| Crystal | Method | Binding energy [meV/Å²] | Spacing [Å] | Interface dipole [eV] |
|---|---|---|---|---|
| WS2/ZnPS3 bilayer | r²SCAN+rVV10 | 16.03 | 3.40 | 0.067 |
| BiI3/In2Se3-tet bilayer | r²SCAN+rVV10 | 10.13 | 3.653 | -0.02 |